Simulation summary

CrSi2-type TaGe$_{2}$ (compare: mixture) was studied in RPBE against the same mixture relaxed again, where its energy above the competing-phase mixture (RPBE) equals -1 meV per atom.